Calculated properties

PBEsol gives a SiO2(100) slab in Pna21 (d_slab = 10.2 Å) an IP of 6.92 eV. In the lab, SiO2 (amorphous) shows an ionisation energy of 9.4 eV.